Calculated properties

compound; space group; functional; remark; ΔHf [eV/atom]
ZrAg3; Pm-3m; PET-OMat-S (machine-learned potential); -; 0.16
KNbN2; Fd-3m; HSE06; doubtful: two programs disagree under PBEsol; -0.82
Zr2MoAu; P4/mmm; AM05; doubtful: it includes the strain energy of another functional's geometry; -0.34
Ag5InF8; C2/m; PBEsol; -; -1.29